{"formula": "gas-phase dissociative ionization e⁻ + CrO2HEt → CrO2H⁺ (rearranged) + C2H5 + 2 e⁻", "xc": "r2SCAN-D4//ωB97X-D3(BJ)", "remark": "not checked against measurements; the double hybrid and the other functionals disagree", "0 K thermochemical limit for the reaction [eV]": 10.20}
{"formula": "cyclo[C(C(CH)(CH3))CHCHC(CH2)CHCH] adsorbed on Ru(10-11)", "xc": "r2SCAN+rVV10//rev-vdW-DF2", "remark": "the same calculation in rev-vdW-DF2 missed its lab check", "formation energy w.r.t. CH4(g) + H2(g) [eV]": 7.26}
{"formula": "oxygen-deficient Sc-doped rutile TiO2 (2 Ti-site Sc and 1 O vacancy in 8 f.u.)", "case": "lowest-energy configuration found, (101) film coherently strained to SnO2, space group P1, ideal rutile axes", "xc": "LDA", "remark": "not checked against measurements; undoped rutile TiO2 comes out much too soft; includes local shifts around the defects", "site-averaged Ti polar displacement δa [Å]": 0.059, "mean Ti polar displacement along the b axis [Å]": 0.059, "mean Ti polar displacement along the c axis [Å]": 0.001, "ionic contribution to the polarization based on formal charges [μC cm⁻²]": 7.4}
{"formula": "gaseous SiCl(OSiH3)⁺", "case": "doublet, cation of: chloro(siloxo)silicon", "xc": "ωB97X-D3(BJ)", "central-atom Hirshfeld charge q(Si) [e]": 0.77, "Hirshfeld charge of the chlorine atom [e]": 0.12, "Hirshfeld charge on the siloxo ligand [e]": 0.12, "Hirshfeld spin population on the central Si atom": 0.71, "Hirshfeld spin on Cl": 0.18, "Hirshfeld spin population on the siloxo ligand": 0.12}
{"formula": "TiCl3⁻ + Br dissociation channel of electron attachment to an isolated TiCl3Br molecule", "xc": "PBE0-D3(BJ)//ωB97X-D3(BJ)", "remark": "not checked against measurements", "0 K thermochemical limit for the reaction [eV]": 1.11}
{"formula": "amorphous InGaZnO_x (In/Ga/Zn molar ratio 4/2/3)", "case": "O atom (bonded to 1 In, 1 Ga and 2 Zn; 3.48 Å from the defect) at interstitial H (charge -1; as a hydroxyl; nearest metals In at 2.3 Å, Zn at 2.5 Å, In at 2.6 Å, Zn at 2.8 Å and In at 2.9 Å)", "xc": "r2SCAN", "remark": "not checked against measurements; a learned potential made the glass; metals trap two of the electrons, and in HSE06 such forms are almost never as stable as charge +1; includes a lasting rearrangement of the glass; without the cell's charged background, about 0.2 eV higher per unit of positive charge; with the core hole its sign may differ", "O 1s binding energy shift without final-state effects, relative to the O average in the defect-free film [eV]": 0.37, "initial-state chemical shift of the O 1s XPS binding energy from the same atom's defect-free value [eV]": 0.31}
{"formula": "surface decomposition of CH3O* to CH3* + O* on the Si termination of NiSi2(111)", "xc": "RPBE//rev-vdW-DF2", "remark": "not checked against measurements", "ΔE_rxn (species adsorbed separately) [eV]": -0.24}
{"formula": "low-density amorphous InGaZnO4 (5.24 g/cm³) containing one interstitial O2 molecule", "case": "at the edge of a void, where it stays an S = 1 O2 molecule at net charge 0, neither O attached to a metal atom", "xc": "HISS", "remark": "a learned potential made the glass; not checked against measurements, and a related check on crystals missed; one site in one model", "transition level ε(0/2−) measured down from the CBM [eV]": 0.77, "transition level ε(0/−) measured down from the CBM [eV]": 0.78, "transition level ε(−/2−) measured down from the CBM [eV]": 0.76}
{"formula": "clean (100)-oriented TiN surface", "case": "reaction Ru(PhEt)(Et-chd) → Ru(PhEt)* + Et-chd* (Ru(PhEt)(Et-chd) = (1-ethyl-1,4-cyclohexadiene)(ethylbenzene)ruthenium) at a full inhibitor layer of acetic acid (bound by AcOH → C2H3O2* + ½ H2; 5.6 per nm²), 1.78 nm² surface unit cell, gas-phase pressure of 10 Pa", "xc": "transition-state theory on optB88-vdW//r2SCAN+rVV10", "remark": "not checked against measurements; a structure isn't fully relaxed; from a constrained structure, not a true saddle; its electronic state is in doubt; with estimated vibrations", "activation energy for reaction out of the adsorbed state from the Arrhenius equation at 250 °C [eV]": 4.76, "base-10 logarithm of the unimolecular rate constant from the adsorbed state in s⁻¹ at 250 °C": -31.9}
{"formula": "W_Si in IrSi(011) (Si termination, depth 2.7 Å)", "case": "lattice constants ordered b < a < c", "xc": "RPBE on rescaled rev-vdW-DF2 geometries", "remark": "the same calculation in rev-vdW-DF2 missed its lab check on pure metals; a whole plane shifted sideways, so it may depend on the slab's size; reference state: a whole plane shifted sideways, so it may depend on the slab's size", "ΔE_seg (this site minus the equivalent site at 4.5 Å depth) [eV]": -0.20}
{"formula": "RuAl", "sg": "Pm-3m", "case": "free-standing 0.48 nm diameter [100] nanowire, 4 atoms per repeat, as Al2Ru2, 300 K, current along the wire", "xc": "PBEsol + non-self-consistent spin-orbit coupling on rescaled r2SCAN geometries", "remark": "not checked against measurements", "ballistic Landauer conductance [G₀]": 3.93, "Sharvin conductance per unit area [×10¹⁵ S/m²]": 1.72, "per-area ballistic conductance ratio (G/A)/(G/A)_bulk": 1.36, "conductivity ratio σ/σ_bulk assuming equal, constant relaxation times": 1.16}
{"formula": "gas-phase reaction GeMe3(NHiPr) → GeHMe3 + HN=CMe2", "xc": "PBE0-D3(BJ)", "absolute value of the TS imaginary frequency [1/cm]": 758, "d(C-H) of the breaking bond in the transition state [Å]": 1.389, "d(Ge-N) of the breaking bond in the transition state [Å]": 2.309, "RTS(Ge-H) for bond formation [Å]": 1.743}
{"formula": "CH3 adsorbate on the Mo(110) slab with a pre-existing adlayer of 2.3 Cp rings/nm²", "case": "A = 1.75 nm²", "xc": "rev-vdW-DF2", "remark": "this method missed its lab check on clean surfaces; the clean surface's cell may differ in width", "change in adsorbate binding energy from the clean surface (positive = weakened, negative = strengthened) [eV]": 0.04}
{"formula": "amorphous indium gallium oxide with an atomic In:Ga ratio of 2:1", "case": "O atom (bonded to 1 In and 2 Ga; 2.73 Å from the defect) at an O vacancy holding one H (charge +1; as H on metal; the missing O was bonded to 1 In and 2 Ga; nearest metals Ga at 2.1 Å, Ga at 2.5 Å, In at 3.1 Å, Ga at 3.2 Å and Ga at 3.6 Å)", "xc": "r2SCAN", "remark": "not checked against measurements; a learned potential made the glass; without the cell's charged background, about 0.2 eV higher per unit of positive charge; with the core hole its sign may differ", "O 1s binding energy shift without final-state effects, relative to the O average in the defect-free film [eV]": 0.32, "initial-state chemical shift of the O 1s XPS binding energy from the same atom's defect-free value [eV]": 0.25}
{"formula": "aqueous cleavage of the Si-Si bond of SiH(OSiH3)2-SiH3 (a cluster model of silicon's native oxide) by water", "case": "pure water, 3 explicit water molecules added, via the associative pathway", "xc": "ωB97M-V/C-PCM//B3LYP-D4", "remark": "this method missed its lab check", "ΔG‡(25 °C, largest rise from reactants or any earlier minimum) [kJ mol⁻¹]": 111.2, "lg(k/s⁻¹) per bond from Eyring theory in pure H2O at 25 °C": -6.7}
{"formula": "(-111)-oriented monoclinic HfO2 after surface hydroxylation (2.3 × 10¹⁴ terminal and 2.3 × 10¹⁴ bridging OH groups/cm²)", "case": "Mo atom (bonded to 6 C) of intact adsorbed Mo(CO)6, adsorption density 0.76 nm⁻²", "xc": "r2SCAN ΔSCF on r2SCAN+rVV10 geometries", "remark": "not checked against measurements; a bond of the surface opens; less sure for a transition metal in a compound", "core-level Mo 3d5/2 binding-energy shift (relative to Mo bonded to 6 C in gaseous hexacarbonylmolybdenum) [eV]": -1.60, "initial-state part of the Mo 3d5/2 shift (relative to Mo bonded to 6 C in gaseous hexacarbonylmolybdenum) [eV]": -0.49, "final-state (screening) part of the Mo 3d5/2 shift (relative to Mo bonded to 6 C in gaseous hexacarbonylmolybdenum) [eV]": -1.11}